VCl3 in C2/m by PBEsol+DMFT => maximum dynamically screened moment of a d shell in the paramagnetic state 2.021 μ_B, maximum equal-time d-shell moment 2.253 μ_B
Ir5MgW4 in P4/mmm by PBEsol => elastic constant C33 400.1 GPa, elastic constant C44 197.1 GPa, Voigt-Reuss-Hill Poisson ratio ν_VRH 0.259, polycrystalline longitudinal sound velocity 5.111 km/s, aggregate shear-wave velocity V_S 2.916 km/s, Debye temperature from elastic wave velocities 393.4 K
NiSiP2 in P3m1 by PBEsol => ΔE_f -0.27 eV per atom
CsI3Pb(110) slab in Cmcm, 9.0 Å film by mTASK => electron affinity χ 2.02 eV